Computed values

Calculations on gaseous Si(allyl)(OMe)3⁺ (doublet, cation of: (allyl)trimethoxysilane) with ωB97X-D3(BJ) yield a Hirshfeld charge on the Si atom of 0.58 e, a Hirshfeld charge on the allyl ligand of 0.56 e, a Hirshfeld charge on each methoxo ligand of -0.05 e, a Hirshfeld spin population on the Si atom of 0.07, a Hirshfeld spin population on the allyl ligand of 0.85 and a Hirshfeld spin population on each methoxo ligand of 0.02.
With ωB97X-D3(BJ), we obtain for gaseous SiCl3(iPr-amd) (name: trichloro(N,N'-diisopropylacetamidinato)silane) a Hirshfeld charge on the Si atom of 0.36 e, a least positive Hirshfeld charge on one Cl atom of -0.20 e, a most positive Hirshfeld charge on one Cl atom of -0.14 e and a Hirshfeld charge on the N,N'-diisopropylacetamidinato ligand of 0.13 e.